First-principles data

Sr3Sn2O7 (strontium tin oxide) (space group Cmcm, orthorhombic), Ag dopant on a Sr site (8-fold site), on 1 of 6 sublattice sites by PBEsol => substitutional energy 7.19 eV